DFT results

With r2SCANh, we obtain for a substitutional Cu impurity at the Zn site (Cu_Zn) in Cd1 Mg2 O4 Zn1 [P4mm] (1 in 4) a calculated electronic gap between occupied and empty levels of 1.536 eV, a net magnetic moment of the simulation cell (spin only) of 1 μB and a largest local magnetic moment (spin contribution) of 0.659 μB.
With RPBE, we obtain for the ordered Sn₀.₅Ge₀.₅O₂(100) surface [P4̄2₁m] (6.9 Å film) an electron affinity of 6.0 eV.
Calculations on a substitutional In impurity at the Sn site (In_Sn) (next to 1 Au and 5 Cu) in Au1 Cu3 Sn4 [Cmce] (12.5% In) with PW91 yield a DOS within ~0.4 eV of EF of 0.295 states/eV per atom.
With PBE+D3(BJ), we obtain for Bi substituting for Mo (site 1 of 2) in WMo2ReS8 [Pmm2] (1 in 4) a DOS within ~0.4 eV of EF of 0.138 states/eV per atom.
With r2SCAN0, we obtain for MoWO6 [P4mm] (remark: doubtful: it includes the strain energy of another functional's geometry) a WO₃–MoO₃ mixing energy (P4/nmm endmembers as reference) of 2.920 meV/atom.
Calculations on VCo4Ni3Si4 [Pm] with r2SCAN meta-GGA yield a DOS within ~0.4 eV of EF of 0.780 states/eV per atom.
Calculations on CSi2 [Imma] with r2SCAN meta-GGA (remark: doubtful: it includes the strain energy of another functional's geometry) yield a formation energy of 0.5 eV per atom.
With r2SCAN+D3(BJ)-ATM, we obtain for a neutral vacancy on the Cu sublattice (V_Cu) (site 2 of 2) in Al1 Cu2 Ga1 Se4 [I4̄] (40-atom cell, from the pure elements) (remark: doubtful: it includes the strain energy of another functional's geometry) a defect formation enthalpy ΔHf of 0.4 eV.
Calculations on As2 B1 In1 [P3m1] with DFT (PBEsol) yield a DOS within ~0.4 eV of EF of 0.187 states/eV per atom.
With PBE0@PBE, we obtain for the Ag1 Br3 Li2(010) surface [C2/m] (6.0 Å film) a calculated Eg (direct) of 4.927 eV.
With DFT-LDA, we obtain for N substituting for C (site 4 of 8) in Mo3Si5C8 [P3m1] (12.5% N) a DOS within ~0.4 eV of EF of 0.419 states/eV per atom.
Calculations on a sheet of Hf3S2Se2Te2 [C2/m] (1 layer) with vdW-DF2 yield a workfunction of 5.0 eV.
Calculations on the modified-fluorite ruthenium dioxide(110) surface (3.4 Å film) with DFT (PBEsol) yield a mean nearest-neighbour (NN) spacing of 1.875 Å, a film thickness measured between the outermost atomic centers of 2.825 Å and a minimum atomic pair distance r_min of 1.833 Å.
With PBE+D3(BJ), we obtain for O4 Pb3 Sn1 [Pm] a volume per atom of 19 Å3/atom.
With PW91, we obtain for ζ′-Au₅Sn a DOS within ~0.4 eV of EF of 0.291 states/eV per atom.
With DFT (PBEsol), we obtain for the Al1 In1 O4 Zn1(112̄0) surface [R3m] (4.9 Å film) an E_vac − E_VBM of 5.7 eV.
With DFT (PBE), we obtain for β-BaFe₂S₄ a cell length a of 7.725 Å and a c-axis length of 5.185 Å. Measurements on it find a = 7.678, c = 5.292 Å (β).
Calculations on NbZrTiN3 [Fmm2] with DFT (PBEsol) yield a cell length a of 4.403 Å, a b lattice parameter of 4.395 Å, a c-axis length of 13.17 Å, a mass density of 7.142 g/cm³, a mean nearest-neighbour (NN) spacing of 2.131 Å and a mean nearest-neighbour (NN) distance of niobium for a coordination number of 6 of 2.205 Å.
With PBEsol+D3(BJ), we obtain for a substitutional Ge impurity at the As site (Ge_As) in AlAs (aluminum arsenide) [I4̄m2] (under -1% of biaxial strain in the (001) plane, 1 in 27) (remark: doubtful: it includes the strain energy of another functional's geometry) a ΔE_sub of 1.9 eV.
Calculations on a substitutional Br impurity at the S site (Br_S) in S1 Se1 Zr1 [C2/m] (1 in 12) with PET-MAD-S 1.6+D3(BJ) (machine-learned potential) yield a ΔE_sub of -0.4 eV.
With rev-vdW-DF2, we obtain for a free-standing 2D crystal of Ag1 P2 S6 Sc1 [P3̄1c] (2 layers) an E_vac − E_VBM of 6.4 eV.
Calculations on the (010) surface of In2GaAlP4 [Cm] (10.0 Å film) with r2SCAN+D4 yield an E_vac − E_VBM of 5.6 eV.
Calculations on LiNbO3-type lithium tantalate with HSE06@PBE yield a calculated largest spacing between adjacent energy levels near the Fermi level of 5.601 eV and a calculated electronic gap between occupied and empty levels of 5.601 eV. Experimentally, it has a band gap of 4.7 eV.
Calculations on the (100) face of CsSrBr₃ (cesium strontium bromide) [Pnma] (4.2 Å film) with PBE+D4 (remark: doubtful: it includes the strain energy of another functional's geometry) yield a surface formation energy of 0.3 J/m².